First-principles data

| compound | space group | system | method | result |
|---|---|---|---|---|
| EuIrSn2 | Cmcm | (010) surface, 11.0 Å film | HISS | density of states within about 0.2 eV of the Fermi energy 0.310 states/eV per atom; DOS spin polarization near E_F 6.77 %; largest local spin magnetic moment μ_spin 6.993 μB |
| ZnLa2Mg(1 1 0) surface | Fm-3m | 13.4 Å film | hybrid DFT (HSE06) | density of states within about 0.2 eV of the Fermi energy 0.748 states/eV per atom |